compound, symmetry, theory, result
SrCaZnSbAs, #36, HSE06 hybrid DFT, theoretical band gap 0.99 eV
C₁₂H₁₂N₂Te₂, #2, r²SCAN+rVV10, elastic constant (C45) -3.5 GPa; elastic constant (C46) -1.1 GPa; elastic constant (C56) 1.2 GPa
Fe2P2O7, P-1, HSE06 hybrid DFT, theoretical band gap 4.20 eV
Sc₃Zr₂TaN₆, #12, r2SCAN meta-GGA, field gradient Vzz (Zr) -0.66 ×10²¹ V/m²; field gradient's asymmetry (Zr) 0.08; quadrupole coupling size (Zr) 2.81 MHz; highest NQR line (Zr) 0.841 MHz; field gradient Vzz (Ta) -3.10 ×10²¹ V/m²; field gradient's asymmetry (Ta) 0.36
Cm2H4Te, R-3m, r²SCAN shifted to the HSE06 gap, refractive index at 589 nm (across c) 3.06; refractive index at 589 nm (along c) 3.11
K₂Cr₂AsSe₆, #12, r²SCAN+rVV10, field gradient Vzz (K) -2.22 ×10²¹ V/m²; field gradient's asymmetry (K) 0.14; quadrupole coupling size (K) 3.24 MHz; highest NQR line (K) 1.62 MHz; field gradient Vzz (Cr) 0.83 ×10²¹ V/m²; field gradient's asymmetry (Cr) 0.04
Yb₂Fe₁₂P₇, #174, r2SCAN meta-GGA, mean Bader basin volume (Yb) 13.6 Å³; mean Bader basin volume (Fe) 10.8 Å³; mean Bader basin volume (P) 16.3 Å³
Sc2Ti4Ge3C3, C2/c, r2SCAN meta-GGA, formation energy -0.86 eV/atom
Sc₂Ni₇, #194, r2SCAN meta-GGA, bulk modulus 170 GPa
VCoRuSn, #216, HSE06 hybrid DFT, theoretical least direct gap 0.70 eV
PbTm₂Se₄, #62, r²SCAN+rVV10, volume 26.5 Å³/atom
CsAu(SeO₄)₂, #12, r2SCAN meta-GGA, "electrons per atom (filled shells, O 2p) 4.8; band centre from the valence band top (filled shells, O 2p) -2.49 eV"